Computed values

compound & symmetry & case & method & remark & result \\
\hline
CMo2N2Ta & Cm, #8 & +0.8% biaxial strain in the (100) plane & PET-OMat-S (machine-learned potential) & - & energy relative to the unstrained cell 2.799 meV/atom; mean in-plane stress, positive in tension 5.328 GPa \\
Cs3Cu8Se6 & C2/m, #12 & +0.5% biaxial strain in the (001) plane & vdW-DF-cx & doubtful & density of states within about 0.4 eV of the Fermi level 0.239 states/eV per atom \\
Lu2NbO8Ta & P2, #3 & -2.4% biaxial strain in the (010) plane & MACE-MPA-0 (machine-learned potential) & - & volume 12 Å³/atom \\
CuTlO2 & R-3m & - & AM05 & doubtful & density of states within about 0.2 eV of the Fermi level 0.329 states/eV per atom \\
HfTiC & R3m & - & PET-OMAD-S (machine-learned potential) & - & volume 15 Å³/atom \\
Li2NbO6Ta & R-3, #148 & - & GGA-PBEsol & doubtful: it includes the strain energy of another functional's geometry & energy of formation -2.7 eV/atom \\
ClMgN3Zr2 & P4/mmm, #123 & - & RPBE & doubtful: it includes the strain energy of another functional's geometry & energy of formation -1.2 eV/atom \\
Mg2SeTe4Zn3 & R3m, #160 & - & GGA-PBE & - & energy of formation -0.6 eV/atom \\
manganese selenide & P6_3/mmc, #194 & - & GGA-PBE & not the ground state & density of states at the Fermi level 0.915 states/eV per atom; mean Fermi velocity 3.162 10⁵ m/s; spin polarisation near the Fermi level -20.67 %; largest spin moment on one atom 3.026 μB \\
AlBAsSb & R3m & -0.75% biaxial strain in the (0001) plane & r²SCAN & - & volume 21 Å³/atom \\
AsGa2N & P3m1, #156 & +0.5% biaxial strain in the (10-10) plane & PBE+D3 & - & density of states within about 0.2 eV of the Fermi level 0.148 states/eV per atom; energy relative to the unstrained cell 0.493 meV/atom; mean in-plane stress, positive in tension 0.833 GPa \\
Cr3Re & P4/mmm, #123 & - & PET-OMat-S (machine-learned potential) & - & energy of formation 0.0 eV/atom \\
AlGa2LuO6 & R3, #146 & - & AM05 & - & calculated band gap 3.1 eV \\
CaNb2O6Pb & P4/mmm, #123 & - & WC & - & density of states within about 0.2 eV of the Fermi level 0.325 states/eV per atom \\
In2O3 & C2/m & - & r2SCAN+D4 & - & energy relative to the Ia-3 structure 93.10 meV/atom \\
Cd3In & Pm-3m & - & DFT-LDA & - & lowest optical phonon at the zone centre (negative if imaginary) 72.47 cm⁻¹ \\
In6SSe5 & - & free-standing 2D crystal, -2% uniaxial strain along a shortest lattice vector & GGA-PBEsol & doubtful & ionization energy 6.1 eV \\
AlInN2 & I-42d, #122 & - & MACE-MPA-0 (machine-learned potential) & - & energy relative to the P3m1 structure -84.80 meV/atom \\
Ge2O6TiZr & P4/mmm, #123 & - & GGA-PBE & - & energy of formation -2.0 eV/atom \\
N2NbTa & P321, #150 & +0.75% uniaxial strain along [1-100] & SevenNet-l3i5 (machine-learned potential) & - & energy relative to the unstrained cell 0.496 meV/atom; uniaxial stress, positive in tension 1.840 GPa \\
zinc metasilicate & C2/m, #12 & -2.25% uniaxial strain along [010] & GGA-PBEsol & - & longest distance from Zn to its first shell of neighbours 2.002 Å; mean transverse strain 0.469 % \\
C6Hf5Nb & C2/m, #12 & +2% biaxial strain in the (001) plane & GGA-PBEsol & - & density of states within about 0.4 eV of the Fermi level 0.195 states/eV per atom \\
MgZn2Te3 & P3m1 & -1.6% biaxial strain in the (11-20) plane & HSE06@PBE & - & calculated smallest direct gap 2.117 eV \\
PbSe & P63/mmc & - & LAK & doubtful: it includes the strain energy of another functional's geometry & energy relative to the Cmcm structure 6.15 meV/atom \\